First-principles data

monoclinic Ga₂SSe₂(0 1 0) (Cm, #8) (9.4 Å film) was studied in r2SCAN meta-GGA, where its surface energy equals 0.38 J/m2.
Within r2SCAN meta-GGA, monoclinic Si₄TiW(1 0 0) (C2/m, #12) (13.6 Å film) is found to have a surface energy of 1.23 J/m2.
Within HSE06 hybrid DFT, orthorhombic FeV₁₁(0 0 1) (Immm, #71) (12.4 Å film) (remark: doubtful: it includes the strain energy of another functional's geometry) is found to have a surface energy of 2.81 J/m2.
Within HSE06 hybrid DFT, the (100) surface of W5Mo4 (C2/m) (4.7 Å film) (remark: doubtful: it includes the strain energy of another functional's geometry) is found to have a surface energy of 4.26 J/m2.